Ca at the Si position (CaSi) in Ni2Si (Pnma) was studied in DFT-r2SCAN, where its partial charge on calcium from Bader analysis equals 1.14 e, its μ(Ca) equals 0 Bohr magnetons, its relaxation volume equals 12.4 Å3, its shortest calcium-nickel distance equals 2.48 Å and its shortest calcium-silicon distance equals 3.07 Å.